Simulation summary

Compound	Symmetry	System	Theory	Theoretical bandgap [eV]	measured
orthorhombic Li2CdSnS4	Pmn21	ε_biax = +1.5% in the (010) plane	HSE06@PBE	2.87	unstrained Li2CdSnS4 (orthorhombic, Pmn21): band gap 3.26 eV